HSE06 (partly with r2SCAN force constants) + T-matrix and Boltzmann transport predicts that Y on B's site in zinc-blende BP (F-43m) (neutral, Y relaxed off the site, 1e20 defects/cm³) (remark: the same calculation in r2SCAN missed its lab check; from a small supercell, whose images affect the defect strongly) has an average phonon-defect scattering rate at 1.5 THz of 0.76 ns⁻¹, an average phonon-defect scattering rate at 2 THz of 7.1 ns⁻¹, an average phonon-defect scattering rate at 3 THz of 39 ns⁻¹, an average phonon-defect scattering rate at 4 THz of 160 ns⁻¹, an average phonon-defect scattering rate at 6 THz of 130 ns⁻¹ and an average phonon-defect scattering rate at 8 THz of 170 ns⁻¹. r2SCAN + T-matrix and Boltzmann transport predicts that the Ti_Ga defect in zinc-blende GaAs (1E20 defects/cc, defect charge +1, free-carrier scattering off) (remark: this method missed its lab check on dopants that give free carriers; the defect's scattering is probably a little low) has an average phonon-defect scattering rate at 0.5 THz of 0.051 ns⁻¹, an average phonon-defect scattering rate at 1 THz of 1.1 ns⁻¹, an average phonon-defect scattering rate at 1.5 THz of 8.0 ns⁻¹, an average phonon-defect scattering rate at 2 THz of 35 ns⁻¹, an average phonon-defect scattering rate at 3 THz of 38 ns⁻¹ and an average phonon-defect scattering rate at 4 THz of 4.7 ns⁻¹. r2SCAN + T-matrix and Boltzmann transport gives the Br_C defect in 3C-SiC (F-43m) (1E20 defects/cc, defect charge +3, free-carrier scattering off) (remark: this method missed its lab check on dopants that give free carriers; the defect's scattering is probably a little low) an average phonon-defect scattering rate at 2 THz of 0.61 ns⁻¹, an average phonon-defect scattering rate at 3 THz of 5.0 ns⁻¹, an average phonon-defect scattering rate at 4 THz of 47 ns⁻¹, an average phonon-defect scattering rate at 6 THz of 190 ns⁻¹, an average phonon-defect scattering rate at 8 THz of 120 ns⁻¹ and an average phonon-defect scattering rate at 12 THz of 110 ns⁻¹. HSE06 (partly with r2SCAN force constants) + T-matrix and Boltzmann transport predicts that Be on Zn's site in zinc-blende ZnSe (F-43m) (neutral, 1e20 defects/cm³) (remark: the same calculation in r2SCAN missed its lab check; a lower structure may have been missed; this charge state may not be the stable one) has an average phonon-defect scattering rate at 0.5 THz of 0.025 ns⁻¹, an average phonon-defect scattering rate at 1 THz of 0.56 ns⁻¹, an average phonon-defect scattering rate at 1.5 THz of 4.1 ns⁻¹, an average phonon-defect scattering rate at 2 THz of 18 ns⁻¹ and an average phonon-defect scattering rate at 3 THz of 59 ns⁻¹. PBEsol (partly with r2SCAN force constants) + T-matrix and Boltzmann transport gives the As_i defect in C (Fd-3m) (charge state +2, 1 unpaired electron, free-carrier scattering neglected, defect concentration 1 × 10²⁰ cm⁻³) (remark: the same calculation in r2SCAN missed its lab check on dopants that give free carriers; leaves out scattering by the defect's spin or reorientation; from a small supercell, whose images affect the defect strongly) an average phonon-defect scattering rate at 4 THz of 5.2 ns⁻¹, an average phonon-defect scattering rate at 6 THz of 310 ns⁻¹, an average phonon-defect scattering rate at 8 THz of 550 ns⁻¹, an average phonon-defect scattering rate at 12 THz of 310 ns⁻¹, an average phonon-defect scattering rate at 16 THz of 190 ns⁻¹ and an average phonon-defect scattering rate at 24 THz of 160 ns⁻¹. PBEsol (partly with r2SCAN force constants) + T-matrix and Boltzmann transport predicts that the Mg_i defect in α-Al2O3 (R-3c) (1E20 defects/cc, defect charge +2, free-carrier scattering off) (remark: the same calculation in r2SCAN missed its lab check on dopants that give free carriers; the defect's scattering is probably a little low) has an average phonon-defect scattering rate at 2 THz of 0.81 ns⁻¹, an average phonon-defect scattering rate at 3 THz of 4.1 ns⁻¹, an average phonon-defect scattering rate at 4 THz of 14 ns⁻¹, an average phonon-defect scattering rate at 6 THz of 140 ns⁻¹, an average phonon-defect scattering rate at 8 THz of 180 ns⁻¹ and an average phonon-defect scattering rate at 12 THz of 190 ns⁻¹. r2SCAN + T-matrix and Boltzmann transport gives the K_Mg defect in B1 MgO (1E20 defects/cc, defect charge -1, free-carrier scattering off) (remark: this method missed its lab check on dopants that give free carriers; the defect's scattering is probably a little low) an average phonon-defect scattering rate at 2 THz of 0.30 ns⁻¹, an average phonon-defect scattering rate at 3 THz of 1.6 ns⁻¹, an average phonon-defect scattering rate at 4 THz of 5.6 ns⁻¹, an average phonon-defect scattering rate at 6 THz of 84 ns⁻¹, an average phonon-defect scattering rate at 8 THz of 120 ns⁻¹ and an average phonon-defect scattering rate at 12 THz of 170 ns⁻¹. r2SCAN + T-matrix and Boltzmann transport predicts that the Co_In defect in zinc-blende InP (F-43m) (charge state -1, 3 unpaired electrons, free-carrier scattering neglected, defect concentration 1 × 10²⁰ cm⁻³) (remark: this method missed its lab check on dopants that give free carriers; the defect's scattering is probably a little low; leaves out scattering by the defect's spin or reorientation) has an average phonon-defect scattering rate at 0.5 THz of 0.022 ns⁻¹, an average phonon-defect scattering rate at 1 THz of 0.53 ns⁻¹, an average phonon-defect scattering rate at 1.5 THz of 4.9 ns⁻¹, an average phonon-defect scattering rate at 2 THz of 28 ns⁻¹ and an average phonon-defect scattering rate at 3 THz of 87 ns⁻¹.